Calculated properties

A W atom occupying a Mo lattice site (W(Mo)) in MoAl5 (#182) (1 out of 6) was studied in PBEsol, where its electronic density of states near the Fermi level (within about 0.4 eV) equals 0.198 states/eV per atom.

Within r2SCAN, neutral antisite N on the C sublattice (N(C)) in Sc4CN (#12) (periodic cell with 36 atoms) is found to have an electronic density of states near the Fermi level (within about 0.4 eV) of 0.592 states/eV per atom.

A neutral vacant Al site (Va(Al)) (site 1 of 3) in Ca2PdZn3Al4 (#115) (periodic cell with 30 atoms) was studied in HSE06, where its electronic density of states near the Fermi level (within about 0.4 eV) equals 0.415 states/eV per atom.

Within r2SCAN+D3(BJ), a Zr atom occupying a Hf lattice site (Zr(Hf)) (site 2 of 4) in ordered Hf4.5Ti0.5In (#123) (1 out of 18) is found to have an electronic density of states near the Fermi level (within about 0.4 eV) of 0.979 states/eV per atom.

Neutral antisite In on the Al sublattice (In(Al)) in ordered In0.5Al0.5P0.5Sb0.5 (#11) (periodic cell with 32 atoms) was studied in HSEsol, where its electronic density of states near the Fermi level (within about 0.4 eV) equals 0.231 states/eV per atom.

An Al atom occupying a Ti lattice site (Al(Ti)) in corundum-type titanium(III) oxide (1 out of 16) was studied in v2-sregTM, where its electronic density of states near the Fermi level (within about 0.4 eV) equals 0.483 states/eV per atom.

A Zn atom occupying a Ga lattice site (Zn(Ga)) in ordered Ga0.5Al0.5As (#164) (1 out of 9) was studied in PBEsol (remark: doubtful), where its electronic density of states near the Fermi level (within about 0.4 eV) equals 0.385 states/eV per atom.

Within HSE06, a neutral vacant N site (Va(N)) (site 1 of 2) in Hf2Nb2CN2 (#44) (periodic cell with 35 atoms) is found to have an electronic density of states near the Fermi level (within about 0.4 eV) of 0.315 states/eV per atom.